Calculated properties

| compound | case | functional | remark | minimum energy thermochemically required for the reaction at 0 K [eV] |
|---|---|---|---|---|
| gas-phase dissociative electron attachment e⁻ + SeMePh → SePh⁻ + CH3 | - | B2GP-PLYP-D3(BJ)//ωB97X-D3(BJ) | not checked against measurements | 0.24 |
| gas-phase dissociative ionization e⁻ + Ni(CO)3(NCMe) → Ni(CO)2(NCMe)⁺ (rearranged) + CO + 2 e⁻ | NCMe: acetonitrile | ωB97M-V//ωB97X-D3(BJ) | not checked against measurements; far from the other functionals; the double hybrid and the other functionals disagree | 7.07 |
| gas-phase dissociative ionization e⁻ + SeMe(NHtBu) → SeMe + NHtBu⁺ (rearranged) + 2 e⁻ | - | B2GP-PLYP-D3(BJ)//ωB97X-D3(BJ) | not checked against measurements | 7.19 |
| polar dissociation of an isolated AuCl(PF₃) molecule to Au(PF₃)⁺ and Cl⁻ by electron impact | - | CCSD(T)//ωB97X-D3(BJ) | not checked against measurements | 8.19 |
| the gas-phase dissociative ionization e⁻ + WO(NMe2)2 → WO(NMe2) + NMe2⁺ (rearranged) + 2 e⁻ | - | PBE0-D3(BJ)//ωB97X-D3(BJ) | not checked against measurements | 9.88 |
| gas-phase dissociative ionization e⁻ + PhPO3H2 → C6H6O3P (SMILES [O]P(=O)(O)c1ccccc1) + H⁺ + 2 e⁻ | parent molecule: phenylphosphonic acid | CCSD(T)//ωB97X-D3(BJ) | not checked against measurements | 18.51 |
| gas-phase dissociative ionization e⁻ + SeH(OSiMe3) → Se(OSiMe3)⁺ + H + 2 e⁻ | - | B2GP-PLYP-D3(BJ)//ωB97X-D3(BJ) | not checked against measurements | 10.85 |
| dissociative electron attachment to gas-phase SeH(NiPr₂) producing SeH⁻ and NiPr₂ | - | B2GP-PLYP-D3(BJ)//ωB97X-D3(BJ) | not checked against measurements | -0.14 |
| gas-phase ion-pair formation e⁻ + Ru(allyl)I(CO) → Ru(allyl)(CO)⁺ + I⁻ + e⁻ | - | CCSD(T)//ωB97X-D3(BJ) | not checked against measurements; some of this molecule's thresholds have a large triples correction | 7.00 |
| gas-phase ion-pair formation e⁻ + Si(NMe2)2 → Si(NMe2)⁻ + NMe2⁺ (rearranged) + e⁻ | - | ωB97M-V//ωB97X-D3(BJ) | not checked against measurements; a ground state's spin is unsure | 9.30 |
| reaction Fe(CO)₂(NO)(g) + e⁻ → Fe(CO)₂⁺(g) + NO(g) + 2e⁻ | - | CCSD(T)//ωB97X-D3(BJ) | not checked against measurements; a large triples correction | 8.68 |
| gas-phase dissociative ionization e⁻ + SeMe(NiPr2) → Se(NiPr2)⁺ + CH3 + 2 e⁻ | - | B2GP-PLYP-D3(BJ)//ωB97X-D3(BJ) | not checked against measurements | 9.22 |
| gas-phase dissociative ionization e⁻ + MnCp(CO)2(PH3) → Mn(CO)2(PH3)⁺ + Cp + 2 e⁻ | - | ωB97M-V//ωB97X-D3(BJ) | not checked against measurements; the double hybrid and the other functionals disagree | 9.99 |
| gas-phase dissociative ionization e⁻ + RhCp(PH3) → Rh(PH3) + Cp⁺ + 2 e⁻ | - | CCSD(T)//ωB97X-D3(BJ) | not checked against measurements; a ground state's spin is unsure | 11.51 |
| the gas-phase dissociative ionization e⁻ + AsMe2(NHtBu) → AsMe(NHtBu) + CH3⁺ + 2 e⁻ | - | ωB97M-V//ωB97X-D3(BJ) | not checked against measurements | 12.34 |
| gas-phase dissociative ionization e⁻ + Ti(OMe)4 → Ti(OMe)3⁺ + OCH3 + 2 e⁻ | - | CCSD(T)//ωB97X-D3(BJ) | not checked against measurements | 10.72 |
| gas-phase dissociative ionization e⁻ + MnCp(NH2) → Mn(NH2)⁺ + Cp + 2 e⁻ | - | CCSD(T)//ωB97X-D3(BJ) | not checked against measurements | 10.64 |
| the gas-phase dissociative ionization e⁻ + Y(NH2)(OiPr)2 → Y(OiPr)2⁺ + NH2 + 2 e⁻ | - | ωB97M-V//ωB97X-D3(BJ) | not checked against measurements | 9.39 |
| polar dissociation of an isolated Si₂Br₆ molecule to SiBr₃SiBr₂⁺ and Br⁻ by electron impact | parent molecule: hexabromodisilane | CCSD(T)//ωB97X-D3(BJ) | not checked against measurements | 7.86 |
| gas-phase dissociative ionization e⁻ + CoCl2(SMe2) → CoCl2 + Me2S⁺ + 2 e⁻ | - | CCSD(T)//ωB97X-D3(BJ) | not checked against measurements | 9.65 |
| dissociative electron attachment to gas-phase TaCl₄Br yielding TaCl₃Br⁻ + Cl | - | CCSD(T)//ωB97X-D3(BJ) | not checked against measurements; a ground state's spin is unsure | 1.67 |
| gas-phase ion-pair formation e⁻ + NbCl5(SMe2) → NbCl5⁻ + Me2S⁺ + e⁻ | - | B2GP-PLYP-D3(BJ)//ωB97X-D3(BJ) | not checked against measurements | 6.44 |
| gas-phase dissociative electron attachment e⁻ + TaCl3(OiPr)2 → TaCl2(OiPr)2⁻ + Cl | - | r2SCAN-D4//ωB97X-D3(BJ) | not checked against measurements | 3.16 |
| the gas-phase dissociative ionization e⁻ + Zn(NMe2) → Zn + NMe2⁺ (rearranged) + 2 e⁻ | - | r2SCAN-D4//ωB97X-D3(BJ) | not checked against measurements | 6.42 |